Calculated properties

r2SCAN gives YNiAs [P6₃/mmc, No. 194] a formation energy per atom of -1.17 eV per atom.
r²SCAN+rVV10 gives FeSeBr [Pca21] a formation energy per atom of -0.44 eV per atom.
r²SCAN+D4 gives Pt₂Xe₃F₁₄ [P-1, No. 2] a formation energy per atom of -1.06 eV per atom.
r2SCAN predicts that TlMn₃AlO₈ [R-3m, No. 166] has a formation energy per atom of -2.12 eV per atom.
r²SCAN+rVV10 gives cubic double perovskite Cs₂AgInBr₆ a formation energy per atom of -1.38 eV per atom.
r2SCAN predicts that CsK₂Cu₃Sb₂ [R-3m, No. 166] has a formation energy per atom of -0.31 eV per atom.
r2SCAN predicts that La₂HgCd₂As₄ [P3m1, No. 156] has a formation energy per atom of -0.89 eV per atom.
r²SCANh predicts that CsInSe₂ [I4/mcm, No. 140] has a formation energy per atom of -1.15 eV per atom.
r2SCAN gives o-ScRuSi a formation energy per atom of -0.94 eV per atom.
HSE06+D3 gives RbVCl₃ [P6₃/mmc, No. 194] a formation energy per atom of -2.08 eV per atom.
r²SCAN+U predicts that ZnFeO3 [R3] has a formation energy per atom of -1.41 eV per atom.
r2SCAN predicts that Ni3O4 [Cmmm] has a formation energy per atom of -1.12 eV per atom.
r2SCAN gives PbIF [Pnma, No. 62] a formation energy per atom of -1.66 eV per atom.
PBE predicts that Au₄Zn [I4/m, No. 87] has a formation energy per atom of -0.10 eV per atom.
PBE gives BaZr(BO₃)₂ [R-3c, No. 167] a formation energy per atom of -2.94 eV per atom.
r²SCAN+rVV10 gives Tl2SeO3 [C2/m] a formation energy per atom of -0.92 eV per atom.